Calculations on orthorhombic Ta3W6NbMo2 (Immm) with LDA yield a density of states within about 0.4 eV of the Fermi level of 0.485 states/eV per atom. Calculations on wurtzite BeO with LDA yield a theoretical band gap of 7.74 eV. Measurements on it find a band gap of 10.5 eV (300 K, average over anisotropy). With HSE06, we obtain for cubic Ti3Ir (Fm-3m) a bulk modulus of 190 GPa. With PBEsol, we obtain for tetragonal LaRuZnB2 (I-4m2) a resistivity at 300 K of 37.9 μΩ cm. With PBEsol, we obtain for trigonal LaMgZn2Al2 (P-3m1) a lowest optical phonon at the zone centre (negative if imaginary) of 69.17 cm⁻¹, a resistivity from phonons at 300 K (in the basal plane) of 37.59 μΩ cm, a resistivity from phonons at 300 K (along c) of 29.70 μΩ cm, an electron-phonon coupling constant λ of 0.683 and an electrons' mean free path at 300 K of 5.823 nm. Calculations on rock-salt ZrC with r2SCAN yield a density of states within about 0.2 eV of the Fermi level of 0.132 states/eV per atom, a Drude plasma energy (mean over directions) of 3.220 eV and a resistivity times mean free path, ρλ (mean over directions) of 32.36 10⁻¹⁶ Ω m². With mTASK, we obtain for tetragonal BeHgS2 (I-42d) a mean electron effective mass of 0.32 electron masses. With r²SCAN+D4, we obtain for monoclinic Ga2Se5 (C2/m) a theoretical band gap of 1.41 eV. Calculations on rhombohedral B2AsSb (R3m) with GW (G0W0@HSE06) yield a theoretical smallest direct gap of 2.096 eV. With PBEsol, we obtain for BaSrZr2O6 (P-6m2) a volume of 14.9 Å³ per atom. Calculations on orthorhombic Cu2SiO3 (Cmc21) with rVV10 yield a lowest optical phonon at the zone centre (negative if imaginary) of 25.49 cm⁻¹. Calculations on cubic HfTaMo2 (Fm-3m) with r2SCAN yield a volume of 17.3 Å³ per atom.